{"compound": "SiN(C(CH3)(NCH3))(CH3) adsorbed on Ru(10-15)", "method": "rev-vdW-DF2", "net Bader charge on the adsorbate [e]": 0.35, "work function change on adsorption (one adsorbate per 1.35 nm²) [eV]": -1.11, "highest harmonic wavenumber of the adsorbate [cm-1]": 3066}